First-principles data

Q: What does PBE0-D3(BJ)//ωB97X-D3(BJ) give for gaseous GeCl3(NH2) (name: aminotrichlorogermane) (remark: not checked against measurements)?
A: The VIE is 10.59 eV, the adiabatic ionisation energy is 9.79 eV, the electron affinity (adiabatic) is 1.50 eV and the vertical photodetachment energy of the anion is 3.35 eV.

Q: What does ωB97M-V//ωB97X-D3(BJ) give for gaseous SiBr(NMe2)3 (name: bromotris(dimethylamino)silane) (remark: not checked against measurements)?
A: The VIE is 8.32 eV and the adiabatic ionisation energy is 7.66 eV.